Crystal & Space group & Case & Method & Remark & Result & observed \\
\hline
ordered Hf$_{0.25}$Zr$_{0.75}$O$_2$ & #38 & +3% (010) biaxial strain, out-of-plane dimension fixed & PBEsol & - & mean in-plane stress σ$_∥$ (positive = tensile) 9.972 GPa & - \\
KLiNb$_2$O$_6$ & #160 & R3m ordering, 70% unlike pairs & SevenNet-l3i5 (machine-learned potential) & - & highest phonon frequency at q = 0 for the cell used in the calculation 883.9 cm⁻¹; relative energy vs. R3 ordering 189.7 meV per atom & - \\
TlCl & #221 & - & LDA & - & calculated energy band gap 1.50 eV & band gap = 3.22 eV (indirect) \\
WSiO4 & P4/mmm & at 5 GPa & RPBE & - & mean density of states in a window of roughly ±0.2 eV centred on E$_F$ 0.557 states/eV per atom & - \\
FePt2Ni2 & Imm2 & - & PBE & - & magnetic moment per atom 0.99 μB/atom & - \\
baddeleyite-type HfO$_2$ & - & +3% (001) biaxial strain & PBEsol & doubtful & directional harmonic mean hole mass ⟨1/m$_h$*⟩⁻¹ 2.574 m₀ & - \\
TaNb$_2$CN$_2$ & #44 & - & PBEsol & - & mean density of states in a window of roughly ±0.2 eV centred on E$_F$ 0.365 states/eV per atom & - \\
YCuSe$_2$ & #14 & +1.5% (100) biaxial strain & PET-OMat-S+D3(BJ) (machine-learned potential) & - & E(ε) − E(0) 3.428 meV per atom; mean in-plane stress σ$_∥$ (positive = tensile) 1.796 GPa & - \\